r2SCAN run on Sr3Pd4P4 (112) surface (Pmmm, orthorhombic) finished: DFT-r2SCAN adsorption energy of atomic hydrogen = -0.27 eV, DFT-r2SCAN adsorption energy of atomic sulfur = -1.253 eV, difference in adsorption energies (H minus S) at the r²SCAN level = 0.98 eV
r2SCAN run on ZrFeSi2 (Cmce) finished: shear modulus G = 105 GPa, Young's modulus = 251 GPa
r2SCAN run on Rb2NaAu2 (Immm, orthorhombic) finished: net magnetic moment μ = 0.0 Bohr magnetons per atom
r2SCANh run on TiIn23Al8P32 (P-42m, tetragonal) (remark: the magnetic order is undecided) finished: net magnetic moment μ = 0.0 Bohr magnetons per atom
r2SCAN+U run on Ba2YV3O11 (P21/c) finished: E_form = -3.0 eV per atom
r2SCAN+rVV10 run on BaGdAgTe3 (Cmcm, orthorhombic) finished: density ρ = 6.72 g cm⁻³, energy relative to competing phases = -41 meV/atom, atomisation energy per atom = 4.35 eV per atom
r2SCAN+rVV10 run on Y2C electride (R-3m) finished: shear modulus G = 33 GPa, Young's modulus = 85 GPa
HSE06 run on RbClF (I4/mmm, tetragonal) finished: calculated VBM–CBM gap = 4.6 eV
r2SCAN run on RuTa3S8 (Imm2, orthorhombic) finished: density ρ = 6.25 g cm⁻³, energy relative to competing phases = 43 meV/atom, atomisation energy per atom = 5.52 eV per atom, electronic DOS g(E_F) = 0.28 per eV per atom
HSE06 run on KAg2AsSe4 (I-42m) finished: calculated VBM–CBM gap = 0.8 eV
r2SCAN run on Hf4N3 (R3m, rhombohedral), B_i center finished: E_bind (single B interstitial) = 1.45 eV, change in cell volume induced by one extra boron atom = 5.7 Å3, difference in total cell magnetic moment (with minus without one interstitial B atom) = -3.31 Bohr magnetons
HSE06 run on Ag3SF (R3, rhombohedral) finished: calculated VBM–CBM gap = 1.5 eV
r2SCAN+U run on Fe2GeO5 (P-1, triclinic) finished: formation energy of a surface O vacancy = 2.49 eV
r2SCAN+rVV10 run on CdUF6 (Fm-3m, cubic) (remark: the magnetic order is undecided) finished: net magnetic moment μ = 0.2 Bohr magnetons per atom
r2SCAN with spin-orbit coupling run on Ag2HgGeTe2Se2 (C2, monoclinic) finished: energy gap at the r²SCAN level with spin–orbit interaction = 0.13 eV
r2SCAN run on KAgO (I4/mmm), neutral O vacancy finished: change in net spin moment caused by a single vacancy = 0.00 Bohr magnetons
G₀W₀@r2SCAN (with r2SCAN's spin-orbit coupling added) run on ordered ZnSe0.8S0.2 (I-4, tetragonal) finished: calculated direct QP gap (G₀W₀+SOC) = 2.80 eV, calculated offset of the smallest direct gap above the band gap in G0W0 with SOC = 0.00 eV
HSE06 with spin-orbit coupling run on BaSnS3 (Pnma) finished: offset of the lowest direct bandgap above the fundamental bandgap (HSE06 hybrid functional with spin–orbit interaction) = 0.23 eV, decrease in the HSE06 bandgap on including SOC = 0.00 eV
r2SCAN+rVV10 run on VOBr (001) surface (Pmmn, orthorhombic) finished: VBM depth below vacuum = 5.8 eV
r2SCAN run on Nb36B23S (Pmm2, orthorhombic), nonmagnetic calculation finished: E_form = -0.7 eV per atom
r2SCAN run on V5Sn (Cmmm, orthorhombic) finished: net magnetic moment μ = 0.0 Bohr magnetons per atom
r2SCAN run on Co5SiB2 (I4/mcm), (213) surface finished: specific surface energy = 2.4 J m⁻²
r2SCAN run on ordered LiCd0.5Zn0.5P (01-12) surface (R3m, rhombohedral) (remark: may be polar) finished: specific surface energy = 0.7 J m⁻²
r2SCAN+rVV10 run on lithium niobite (LiNbO2) finished: shear modulus G = 116 GPa, Young's modulus = 284 GPa